Simulation summary

HSE06 ΔSCF on r²SCAN geometries gives the Hf–O complex (Hf_Ga–Oᵢ) in beta-Ga₂O₃ (charge -1, on the Ga site with 6 O at 1.94 to 2.07 Å, atom: O with 2 Ga at 1.91 to 1.92 Å, 1 Hf at 2.04 Å and 4 O at 2.28 to 2.47 Å, part of the defect) (remark: such values missed their lab check) a core-level O 1s binding-energy shift (relative to the mean over O's sites in the perfect crystal) of -2.24 eV. r²SCAN+rVV10 on rev-vdW-DF2 geometries gives an ordered monolayer of the sulfonic acid C6H6O3S (R-SO3H → RSO3* + ½ H2, R = phenyl) on clean TiN(100) (remark: not checked against measurements; a small difference, which magnifies errors) a reaction energy per added molecule (on going from 3.20 to 3.74 per nm², negative if favourable) of -2.1 eV and a reaction energy per added molecule (on going from 3.74 to 4.48 per nm², negative if favourable) of -2.5 eV. ωB97M-V//ωB97X-D3(BJ) predicts that the gas-phase dissociation PtHMe(cod)⁺ → PtHMe⁺ + cod (cod: 1,5-cyclooctadiene) (remark: not checked against measurements) has a dissociation energy at 0 K of 3.45 eV. r²SCAN on r²SCAN+rVV10 geometries predicts that an F atom (in F4Mo; bonded to Mo, and to Si of the surface) of reacted MoF6 (split into F3Mo (on N) and 3 × F (on Si)) on clean β-Si₃N₄(0001) surface (θ = 0.67 nm⁻²) (remark: the surface is metastable, as it has a lower form; other products may be lower) has a Bader charge of F (ground state) of -0.84 e, a Bader charge of F (with the core hole, counting its charge) of -0.06 e and an adsorbate's gain of Bader electrons with the core hole (which overstates the charge transfer) of 0.28. ωB97M-V//r²SCAN+rVV10 gives the reaction Hf* + 4 F* + 3 C2H6(g) → Hf vacancy + HfF(C2H5)3(g) + 3 HF(g) at a top Hf atom (originally bonded to 6 F) on HfF₄(1̄11) slab (1.78 nm² supercell) (remark: r2SCAN+rVV10 missed its lab check on which materials etch) an overall reaction energy per atom removed of 10.27 eV. HSE06-D3(BJ)//r²SCAN+rVV10 predicts that the reaction GeH4(g) + H* → GeH3* + H2(g) (exchange with a surface group; the molecule's H atom bonds to the surface group's H atom, and the rest of the molecule stays on the surface) at a surface In atom on H/InN(0001) (H-covered to 0.75 monolayer, 1.30 nm² periodic surface cell) (remark: not checked against measurements) has an adsorption energy before reaction (negative if bound) of -0.65 eV, a reaction energy (from the separated reactants to the separated products) of -0.57 eV, a reaction energy (from the separated reactants to the adsorbed products, before desorption) of -0.76 eV and a desorption energy of the gaseous product of 0.19 eV. PBEsol on r²SCAN+rVV10 geometries gives a free-standing (1̄11) slab of monoclinic (P21/c) ZrO₂ with 6 cation layers (bare surfaces, 1 La-for-Zr and 1 F-for-O substitutions per 44 Å² cell, dopants in the second cation layer) (remark: the same calculation in r2SCAN+rVV10 missed its lab check) a segregation energy from the film's middle (negative if favorable) of -0.108 eV per La. harmonic transition-state theory on RPBE//rev-vdW-DF2 predicts that the reaction BI3* → BI2* + I* on Mo(321) (remark: an adsorbate has partly split; the saddle is mainly another motion than the bond's breaking; a reactant or product has no intact minimum; further bonds break past the saddle) has a log10 of the forward rate constant in s⁻¹ (200 °C) of 12.2, a log10 of the forward rate constant in s⁻¹ (300 °C) of 12.2 and a log10 of the forward rate constant in s⁻¹ (400 °C) of 12.3. r²SCAN-D4//ωB97X-D3(BJ) gives the gas-phase conversion of TaBr₅ to Ta(OOH)Br₄ via protonolysis by H₂O₂ with release of HBr (remark: the same calculation in ωB97M-V missed its lab check on transition metals' reaction enthalpies) a reaction enthalpy at 298 K of -31.7 kJ/mol. ωB97X-D3(BJ) predicts that the exchange reaction Sc(CH₃)₂Br(g) + Al(CH₃)₃(g) → Sc(CH₃)₃(g) + Al(CH₃)₂Br(g) has a Sc-C distance (new bond in the first product) of 2.19 Å, a Sc-C Mayer bond order (new bond in the first product) of 0.99, a Hirshfeld charge on the Sc in the first product of 0.80 e, a Al-Br distance (new bond in the second product) of 2.27 Å, a Al-Br Mayer bond order (new bond in the second product) of 1.12 and a Hirshfeld charge on the Al in the second product of 0.55 e. HSE06 predicts that a Ga atom (bonded to 3 O at 1.86 to 1.98 Å and 1 Zn at 2.39 Å; 1.4 Å from the defect's centre; 0.6 Å into the amorphous InGa3Zn2O8 from the interface) at an O vacancy (charge 0; 0.2 Å into the amorphous InGa3Zn2O8 from the interface) in a stack of amorphous Al₂O₃ on an amorphous InGa₃Zn₂O₈ substrate (remark: one small model of the interface) has an intrinsic-atomic-orbital (IAO) charge of Ga (ground state) of 0.41 e. r²SCAN gives Ge on B's site in cubic BAs (F-43m) (net spin 0 μB at charge +1 and 1 μB at charge 0) (remark: one charge would lose its carrier to a band; such values missed their lab check) a relaxation energy (charge +1, from the geometry of charge 0) of 0.02 eV, a Huang Rhys factor (charge +1, from the geometry of charge 0) of 0.50, an effective phonon energy (charge +1, along the +1/0 configuration coordinate) of 36 meV, a relaxation energy (charge 0, from the geometry of charge +1) of 0.02 eV, a Huang Rhys factor (charge 0, from the geometry of charge +1) of 0.48 and an effective phonon energy (charge 0, along the +1/0 configuration coordinate) of 33 meV. rev-vdW-DF2 gives an ordered monolayer of the carboxylic acid C12H22O2 (R-COOH → RCOO* + ½ H2, R = undec-10-enyl) on clean Cu(100) (molecular coverage 5.26 nm⁻², 2 per periodic cell) (remark: this kind of calculation missed its lab check) a monolayer thickness (from the uncoated surface's top atom to the molecules', not counting H) of 14.4 Å. HSE06 + one-dimensional multiphonon theory gives the Be–Zn complex (Be_Ga–Zn_Ga) in α-GaN (total magnetic moment 1 μB for q = +1 and 0 μB for q = 0) (remark: one charge is never the lowest (negative U); other routes probably dominate; such values missed their lab check badly, and real capture can be far faster) a direct multiphonon capture cross-section at 300 K (electron capture at charge +1) of 9.5e-20 cm², a direct multiphonon capture cross-section at 150 K (electron capture at charge +1) of 4.6e-20 cm², a direct multiphonon capture cross-section at 450 K (electron capture at charge +1) of 3.4e-19 cm², a direct multiphonon capture coefficient at 300 K (electron capture at charge +1) of 2.5e-12 cm³/s and an activation energy of the capture cross-section near 300 K (electron capture at charge +1) of 0.06 eV. PBEsol ΔSCF on HSE06 geometries gives a Zr atom (bonded to 6 O at 2.12 to 2.29 Å; 2.1 Å from the defect's centre; 1.4 Å into the orthorhombic Hf0.5Zr0.5O2 from the interface) at an O vacancy (charge -1; spin moment 1 μB; at the interface) in a stack of orthorhombic Hf₀.₅Zr₀.₅O₂(100) slab supported on non-crystalline Al₂O₃ (remark: atoms' shifts narrowly missed their lab check; one small model of the interface; the alloy is an ordered stand-in; the mean of any spin-split line) a core-level Zr 3d binding-energy shift (relative to the mean line inside the orthorhombic Hf0.5Zr0.5O2 without the defect) of -1.79 eV. r²SCAN-D4//ωB97X-D3(BJ) gives the gas-phase dissociation MgCp(tBu) → MgCp + tBu (remark: not checked against measurements) a bond dissociation energy at 0 K of 1.75 eV. r²SCAN on HSE06 geometries predicts that the P–O complex (P_C–Oᵢ) in 4H-SiC (4H polytype, charge 0, spin 1/2, on the quasi-cubic site of C, about C1 symmetry, nucleus: P with 1 O at 1.56 Å and 3 Si at 2.11 to 2.14 Å, part of the defect, 2.91 Å from the atom with the most spin) (remark: this charge is never the stable one; probably depends on the cell's size; sensitive to the k-mesh; the isotropic part lacks core polarization) has an isotropic ³¹P hyperfine coupling a of 110 MHz and an axial ³¹P hyperfine coupling b (A∥ = a + 2b) of 19.2 MHz. r²SCAN+rVV10//rev-vdW-DF2 gives the reaction SiBrI3* → SiBrI2* + I* on Si-terminated Mo5Si3(110) (remark: the same calculation in rev-vdW-DF2 missed its lab check; the barrier may be too low, as DFT didn't follow the whole path) an activation barrier from the adsorbed reactant of 0.39 eV and an energy of the transition state relative to the gas-phase reactant of -2.14 eV. r²SCAN predicts that one additional O atom incorporated in an amorphous Ru₇₂B₂₈ matrix (averaged over cells) (remark: not checked against measurements; an unconverged hop may be higher; leaves out a cell with no converged saddle; a learned potential made the glass) has a zero-point correction to the activation energy of permeation (from triplet O2 gas) of 0.02 eV. harmonic transition-state theory on optB88-vdW//rev-vdW-DF2 predicts that MoNBr₃* dissociation to MoBr₃* and N* on β-Mo₂N(001) (Mo/N termination) (remark: the same calculation in rev-vdW-DF2 missed its lab check on barriers; the barrier may be far too high, as the path may not begin at the reactant's lowest pose; a reactant or product has no intact minimum; further bonds break past the saddle) has a log10 of the forward rate constant in s⁻¹ (200 °C) of -0.6, a log10 of the forward rate constant in s⁻¹ (300 °C) of 1.7 and a log10 of the forward rate constant in s⁻¹ (400 °C) of 3.4. HSE06 (relaxed in HSE06) predicts that V_O in a-In-Si-O (In:Si = 14:1) (EF − E_CBM = 0, Δμ = 0 with respect to ½O₂) (remark: a learned potential made the glass; not checked against measurements) has a standard deviation over sites of the formation energy (charge +2) of 0.72 eV. transition-state theory on r²SCAN+rVV10 gives an isolated gold atom adsorbed on pristine monoclinic ZrO₂(1̄11) (remark: this method missed its lab check on barriers) a rate per path of hopping in the second easiest direction (25 °C) of 8000 s⁻¹, a rate per path of hopping in the second easiest direction (100 °C) of 400000 s⁻¹, a rate per path of hopping in the second easiest direction (250 °C) of 3.6e+07 s⁻¹ and a rate per path of hopping in the second easiest direction (400 °C) of 4.2e+08 s⁻¹. RPBE on r²SCAN geometries predicts that diffusion of interstitial Sn in TaC (Fm3̄m, no. 225) (remark: not checked against measurements) has a migration barrier (in all three dimensions) of 3.86 eV, a solution energy at the highest saddle (against bulk Sn) of 16.57 eV, an energy of the true interstitial above the lowest form, where it takes a host atom's site of 2.52 eV and a migration barrier as a true interstitial, never resting on a host atom's site of 1.34 eV. r²SCAN+rVV10 gives the reaction Nb-O + NH3 → Nb-NH2 + H-O of one molecule with one Nb-O bond in amorphous Nb2O5 (at one 3.39 Å bond picked for a low transition state, with the attacked Nb bonded to 5 O, and the leaving O to 2 Nb at angles of 113° and 134° to the bond) (remark: not checked against measurements; a learned potential made the glass; other bonds change too; the search is unsure in glasses with a metal; counted from a lower form of the glass) an energy of the molecule beside the bond before it reacts (relative to the free gas and the empty glass) of -1.11 eV.